Simulation summary

- CrPSbTi in P3m1, 2 GPa: rSCAN average DOS within approximately ±0.2 eV of the Fermi level 0.700 states/eV per atom, average Fermi velocity 3.161 10⁵ m/s, spin polarisation in the vicinity of the Fermi level 18.23 %, maximum spin magnetic moment on a single atom 2.847 μ_B
- ClHOZr in Pmm2: PBE average DOS within approximately ±0.2 eV of the Fermi level 0.577 states/eV per atom, average Fermi velocity 2.175 10⁵ m/s
- ordered Hf₀.₅Zr₀.₅C in R3̄m: rSCAN average DOS within approximately ±0.2 eV of the Fermi level 0.128 states/eV per atom
- ordered Hf₀.₂₅Zr₀.₂₅Ti₀.₅N in Cmmm: TPSS average DOS within approximately ±0.2 eV of the Fermi level 0.418 states/eV per atom
- C₃GePb₃Sn in Pm: PBE average DOS within approximately ±0.2 eV of the Fermi level 0.204 states/eV per atom
- IPW in P6̄m2, in the unit cell of WAsI: LDA average DOS within approximately ±0.2 eV of the Fermi level 0.703 states/eV per atom
- BiCa₂O₆Ta in P4/mmm, in the unit cell of Sr₂BiTaO₆: PBEsol average DOS within approximately ±0.2 eV of the Fermi level 0.103 states/eV per atom
- HfN₃TiZr in P3m1, +3% biaxial strain parallel to (0001): SCAN average DOS within approximately ±0.2 eV of the Fermi level 0.340 states/eV per atom
- WRuO4 in Cmmm, +2% biaxial strain in the (010) plane: r2SCAN average DOS within approximately ±0.2 eV of the Fermi level 0.442 states/eV per atom, E_strain 17.01 meV atom⁻¹, mean in-plane normal stress in the tension-positive convention 12.42 GPa
- Pd2InSb in Pmma, +1% biaxial strain in the (010) plane: PBE average DOS within approximately ±0.2 eV of the Fermi level 0.481 states/eV per atom, E_strain 1.526 meV atom⁻¹, mean in-plane normal stress in the tension-positive convention 1.028 GPa
- hcp Ru in P6₃/mmc, 8 GPa: LDA average DOS within approximately ±0.2 eV of the Fermi level 0.739 states/eV per atom, average Fermi velocity 7.237 10⁵ m/s
- CPbSnTa in R3m: rVV10 average DOS within approximately ±0.2 eV of the Fermi level 0.484 states/eV per atom, average Fermi velocity 6.416 10⁵ m/s
- Al₂NP in P3m1: PBE+rVV10L average DOS within approximately ±0.2 eV of the Fermi level 0.259 states/eV per atom
- C₂PbSi₂Sn in Imm2: r2SCAN+rVV10 average DOS within approximately ±0.2 eV of the Fermi level 0.265 states/eV per atom
- IrMn₆Pd in P6̄m2, -1.6% uniaxial strain parallel to [0001]: r2SCAN average DOS within approximately ±0.2 eV of the Fermi level 0.728 states/eV per atom
- NbSe₅Ta in Pm: PBEsol average DOS within approximately ±0.2 eV of the Fermi level 0.595 states/eV per atom
- CoFe₂Ni in P4/mmm, +1% biaxial (001) strain at constant perpendicular cell length: PBE average DOS within approximately ±0.2 eV of the Fermi level 1.207 states/eV per atom, spin polarisation in the vicinity of the Fermi level -72.79 %, maximum spin magnetic moment on a single atom 2.850 μ_B, E_strain 2.152 meV atom⁻¹, mean in-plane normal stress in the tension-positive convention 3.705 GPa
- GaSi in Pm3̄m: PW91 (remark: doubtful) average DOS within approximately ±0.2 eV of the Fermi level 0.435 states/eV per atom
- face-centered cubic Au: SCAN average DOS within approximately ±0.2 eV of the Fermi level 0.276 states/eV per atom, average Fermi velocity 13.91 10⁵ m/s
- TaWS2Se2 in P3m1, +1.5% biaxial strain in the (0001) plane: r2SCAN average DOS within approximately ±0.2 eV of the Fermi level 0.412 states/eV per atom
- hcp Hf in P63/mmc: MS2 average DOS within approximately ±0.2 eV of the Fermi level 0.735 states/eV per atom, average Fermi velocity 3.859 10⁵ m/s
- WC-type NV: RPBE (remark: doubtful) average DOS within approximately ±0.2 eV of the Fermi level 0.147 states/eV per atom
- AuNi₃ in Fm3̄m: LDA average DOS within approximately ±0.2 eV of the Fermi level 1.611 states/eV per atom, average Fermi velocity 1.957 10⁵ m/s, spin polarisation in the vicinity of the Fermi level -58.46 %, maximum spin magnetic moment on a single atom 0.514 μ_B
- Co2Ni2PbGe in P3m1: PBEsol average DOS within approximately ±0.2 eV of the Fermi level 0.934 states/eV per atom